Calculated properties

Ir (space group Fm3̄m, no. 225), freestanding [100]-oriented nanowire, 1 nm in diameter,, temperature 300 K, axial current flow, 21 atoms in the 1D unit cell by RPBE on rescaled r2SCAN geometries (remark: not checked against measurements) => ballistic conductance G with a rigid -0.2 eV shift of the Fermi level 11.7 G₀, ballistic conductance G with a rigid -0.1 eV shift of the Fermi level 12.4 G₀, ballistic conductance G with a rigid +0.1 eV shift of the Fermi level 6.70 G₀, ballistic conductance G with a rigid +0.2 eV shift of the Fermi level 7.08 G₀
H₃PO₄-assisted hydrolysis of the Si–O bond in the silicon oxynitride cluster model Si(NH₂)₃-OSiH₃ in aqueous solution, 3 extra explicit H2O, [etchant] = 1 M, associative pathway by ωB97M-V/SMD//B3LYP-D4 (remark: this method missed its lab check; in ωB97M-V/SMD it lies below a neighboring minimum, so is no barrier from that side) => ΔG‡ of TS3 (step with 2 H transfers) with respect to the separated reactants at 25 °C 3.0 kJ/mol, ΔG(isolated reactants → H-transfer TS4) at 25 °C -45.2 kJ/mol
isolated Ar⁰–Ti⁰ atom pair, ΔE = E_pair − ΣE_atom, lowest electronic state identified by scalar-relativistic PBE0 (remark: not checked against measurements) => interatomic potential energy U(r) at r = 0.5 Å 860.3 eV, interatomic potential energy U(r) at r = 0.6 Å 517.8 eV, interatomic potential energy U(r) at r = 0.7 Å 322.4 eV, interatomic potential energy U(r) at r = 0.8 Å 197.5 eV, interatomic potential energy U(r) at r = 0.9 Å 123.5 eV, interatomic potential energy U(r) at r = 1 Å 82.09 eV
one N atom + pristine 1L-MoS₂ (1H phase, no substrate), at the landing position by r2SCAN+rVV10 (remark: within the noise) => wavenumber of the guest's 3rd highest vibration in the harmonic approximation (sheet immobilized) 43 cm⁻¹
non-crystalline In–Ga–Zn oxide with [In]:[Ga]:[Zn] = 3:1:1, O atom (bonded to 1 In, 1 Ga and 1 Zn; 2.17 Å from the defect) at interstitial H (charge +1; as a hydroxyl; nearest metals In at 2.6 Å, Zn at 2.7 Å, In at 2.7 Å, Ga at 2.7 Å and In at 2.8 Å) by r²SCAN (remark: such values missed their lab check; a learned potential made the glass) => ¹⁷O C_Q 3.34 MHz, electric-field-gradient (EFG) asymmetry η 0.69
isolated Rb⁰–Sr⁰ atom pair, lowest-lying state found, central collision (b = 0), energy in the centre-of-mass frame by scalar-relativistic PBE0 (remark: not checked against measurements) => minimum internuclear distance at a collision energy of 1 eV 3.053 Å, minimum internuclear distance at a collision energy of 3 eV 2.437 Å, minimum internuclear distance at a collision energy of 10 eV 1.938 Å, minimum internuclear distance at a collision energy of 30 eV 1.565 Å, minimum internuclear distance at a collision energy of 100 eV 1.200 Å, minimum internuclear distance at a collision energy of 300 eV 0.898 Å
EtCOOH adsorbed on diamond(100)-(2×1), with one H on each dimer atom, adsorbed without dissociation, 0.99/nm² by r2SCAN+rVV10 => adsorption-induced deformation energy of the surface 0.00 eV, adsorbate strain energy (distortion/interaction analysis) 0.00 eV, interaction energy (E_int) of the distorted fragments, adsorbate and surface -0.38 eV, nonlocal dispersion component of E_ads -0.28 eV
adsorbed CO layer on Sc/Si-terminated ScSi(010) (lattice constants c < a < b), slab cell with a surface area of 1.16 nm² by RPBE//rev-vdW-DF2 (remark: not checked against measurements; the surface itself rearranges) => coverage-averaged adsorption energy at 10.3/nm², per adsorbate, negative when stable -0.51 eV